Crystal	Symmetry	Method	Result
Hf1 Li2 N2	P-3m1	r²SCAN	E(VB) − E(VB−1) 0.00 eV
Mg3 Rh1 Sn1	Cmcm	r²SCAN	imaginary dielectric function ε_2 (interband only) at 3 eV 15; imaginary dielectric function ε_2 (interband only) at 5 eV 6.5
O24 P6 V1 W3	P1	r2SCAN+U	average Bader volume of V 7.8 Å³; average Bader volume of W 9.6 Å³; average Bader volume of P 2.8 Å³; average Bader volume of O 16.0 Å³
Cs1 Ir1 O6 Te1	Imma	r²SCAN	average Bader volume of Cs 33.0 Å³; average Bader volume of Ir 11.2 Å³; average Bader volume of Te 8.7 Å³; average Bader volume of O 13.1 Å³
Cu2 Mn1 Se8 Ti3	R-3m	r²SCAN	mean Bader effective charge Q_B of Cu 0.49 e; mean Bader effective charge Q_B of Mn 1.18 e; mean Bader effective charge Q_B of Ti 1.70 e; mean Bader effective charge Q_B of Se -0.91 e
Ga2 Pd1 Pt1 Sr1	P4/nmm	r²SCAN	average Bader volume of Sr 18.0 Å³; average Bader volume of Pd 22.0 Å³; average Bader volume of Pt 27.7 Å³; average Bader volume of Ga 15.7 Å³
Al1 Co1 Cu2 O7 Sr2	Ima2	r2SCAN+U	V/N 12.3 Å³/atom
Co1 Cr4 Ga1 S8	F-43m	r²SCAN	electron band mass 1.10 m₀